DFT results

Crystal  Symmetry  Case  Functional  Remark  Result
SrLaIr4Ge4  P4/mmm, No. 123  -  PBEsol  -  density of states within about 0.4 eV of the Fermi energy 0.384 states/eV per atom
Ru5Rh7  P2/m, No. 10  -  HSE06  -  density of states within about 0.4 eV of the Fermi energy 0.737 states/eV per atom
Ta4ReWMn2  Pmm2  -  r²SCAN  -  density of states within about 0.4 eV of the Fermi energy 0.446 states/eV per atom; VRH shear modulus G 120.7 GPa; VRH Young's modulus 313.8 GPa; E_mix (ref. Ta2WMn and Ta2ReMn, both Pmma) -0.614 meV atom⁻¹; ν (Hill average) 0.300; longitudinal acoustic velocity (polycrystalline average) 5.102 km/s
Fe2Si  P-62m, No. 189  Os substitutional on Fe (13-fold site), substituted fraction x = 1/18  PBEsol  doubtful: it relaxed to a cell whose proportions differ from the given one's by over 8%  density of states within about 0.4 eV of the Fermi energy 0.894 states/eV per atom; spin polarization near the Fermi level -28.51 %; net magnetic moment of the simulation cell (spin only) 29.73 μ_B; largest atomic spin magnetic moment 2.171 μ_B
ZrNb2V3Ir2  C2, No. 5  -  AM05  -  density of states within about 0.4 eV of the Fermi energy 0.862 states/eV per atom
ScHf3Al8  P3m1  -  HSE06  -  density of states within about 0.4 eV of the Fermi energy 0.315 states/eV per atom
Nb3TiC2Sn2  P3m1, No. 156  neutral antisite Ti on the Nb sublattice (site 3 of 3), 32-site supercell  HSE06  -  density of states within about 0.4 eV of the Fermi energy 0.404 states/eV per atom
PdZn3  C2/m  neutral N interstitial, 32-atom cell  GAM  -  density of states within about 0.4 eV of the Fermi energy 0.261 states/eV per atom
Zr3IrRhAuZn3  P3, No. 143  Li substitutional on Zn, substituted fraction x = 1/9  r²SCAN  -  density of states within about 0.4 eV of the Fermi energy 0.586 states/eV per atom
La4Te2SeS  P2/m, No. 10  neutral O at an interstitial site, 32-site supercell  HSE06  -  density of states within about 0.4 eV of the Fermi energy 0.384 states/eV per atom
Pt3NiSe8  R-3m, No. 166  Cl substitutional on Se (next to 3 Pt), substituted fraction x = 1/32  HISS  -  density of states within about 0.4 eV of the Fermi energy 0.166 states/eV per atom
RhIn5  I4/mcm, No. 140  neutral In vacancy (9-fold site), 24-site supercell  HSE06  -  density of states within about 0.4 eV of the Fermi energy 0.313 states/eV per atom